{"formula": "4H-silicon carbide", "sg": "P63mc", "case": "F–Sc defect pair (F(C)–Sc(Si)), ground-state structure at each charge state q", "xc": "HSE06 hybrid DFT", "remark": "not checked against measurements", "lowest diagonal component of the elastic dipole tensor in its principal axes, for charge state +1 and a Fermi level at the valence band edge (positive if it swells the crystal) [eV]": 10.8, "intermediate principal value of the elastic dipole tensor (positive = expansive) for charge state +1, Fermi level at the VBM [eV]": 15.5, "maximum principal elastic dipole, charge +1, E_F − E_VBM = 0 (positive for expansion) [eV]": 22.8}
{"formula": "anatase TiO2", "sg": "I41/amd", "case": "interstitial Ag, in the lowest form on its migration path", "xc": "HSE06 hybrid DFT", "remark": "the supercell may bias an open shell's anisotropy; not checked against measurements", "lowest diagonal component of the elastic dipole tensor in its principal axes, for charge state +2 and a Fermi level at the valence band edge (positive if it swells the crystal) [eV]": 11.1, "intermediate principal value of the elastic dipole tensor (positive = expansive) for charge state +2, Fermi level at the VBM [eV]": 17.9, "maximum principal elastic dipole, charge +2, E_F − E_VBM = 0 (positive for expansion) [eV]": 17.9}
{"formula": "alpha-gallium(III) nitride", "case": "Cd–Ge defect pair (Cd(Ga)–Ge(Ga)), ground-state structure at each charge state q", "xc": "HSEsol", "remark": "not checked against measurements", "P_min (q = 0), lowest principal value of the elastic dipole tensor P_ij (P > 0 for expansion) [eV]": 8.3, "intermediate eigenvalue of the elastic dipole tensor in charge state 0 (positive for lattice expansion) [eV]": 8.5, "largest principal value of the elastic dipole tensor in charge state 0 (positive for lattice expansion) [eV]": 9.7}
{"formula": "cubic Y2O3", "sg": "Ia-3", "case": "F on O's site next to Hf on Y's site, in its lowest form at each charge", "xc": "HSE06 hybrid DFT", "remark": "the supercell may bias an open shell's anisotropy; not checked against measurements", "lowest diagonal component of the elastic dipole tensor in its principal axes, for charge state -1 and a Fermi level at the valence band edge (positive if it swells the crystal) [eV]": -0.4, "intermediate principal value of the elastic dipole tensor (positive = expansive) for charge state -1, Fermi level at the VBM [eV]": 2.7, "maximum principal elastic dipole, charge -1, E_F − E_VBM = 0 (positive for expansion) [eV]": 7.2}